First-principles data

With r2SCAN, we obtain for a Zn atom (bonded to 4 O; 3.18 Å from the defect) at an O vacancy holding one H (charge -1; as H on metal; the missing O was bonded to 1 Ga and 3 Zn; nearest metals Ga at 1.7 Å, Zn at 1.8 Å, Zn at 2.1 Å, Ga at 3.7 Å and In at 3.7 Å) in a-InGaZnO4 at a low density of 4.75 g/cm³ (remark: not checked against measurements; a learned potential made the glass; it may ionize in a larger cell; metals trap two of the electrons, and in HSE06 such forms are almost never as stable as charge +1; without the cell's charged background, about 0.2 eV higher per unit of positive charge; with the core hole its sign may differ) an initial-state chemical shift of the Zn 1s binding energy from its mean in the defect-free film of -0.55 eV and an initial-state ΔBE(Zn 1s) vs. the same atom without the defect of -0.03 eV.